Calculated properties

r2SCAN on HSE06 geometries gives the complex formed by Ga on the Zr site and Ti on the Zr site (GaZr–TiZr) in monoclinic ZrO₂ (P2₁/c) (charge 0, spin 1/2, about C1 symmetry, nucleus: Ti with 7 O at 1.85 to 2.48 Å, part of the defect, 1.96 Å from the atom with the most spin) (remark: not checked against measurements; a lower, rearranged state exists) a ⁴⁷Ti quadrupolar coupling constant of 24.4 MHz.
r2SCAN on HSE06 geometries predicts that Tc on the Ti site (TcTi) in rutile TiO₂ (P4₂/mnm) (charge -1, spin 1, about D2h symmetry, nucleus: Ti with 6 O at 1.92 to 1.98 Å, 3.6 Å from the atom with the most spin, mean of 4 alike) (remark: not checked against measurements) has a ⁴⁷Ti quadrupolar coupling constant of 12.0 MHz.
r2SCAN on HSE06 geometries gives Ti on Hf's site next to interstitial H in HfO2 (Pca21) (charge 0, spin 1/2, about C1 symmetry, nucleus: Ti with 7 O at 2.08 to 2.34 Å and 1 H at 2.30 Å, part of the defect and with the most spin) (remark: not checked against measurements; the electron may be partly the host's own) a ⁴⁷Ti quadrupolar coupling constant of 53.0 MHz.
DD-PBE0 on HSE06 geometries predicts that Co on the Ti site (CoTi) in tetragonal SrTiO₃ (I4/mcm) (charge -1, spin 2, about C1 symmetry, nucleus: Ti with 6 O at 1.84 to 2.04 Å, 3.87 Å from the atom with the most spin, mean of 3 alike) (remark: not checked against measurements; the ground state is unsure; some of the distortion may be the host's own) has a ⁴⁷Ti quadrupolar coupling constant of -10.5 MHz.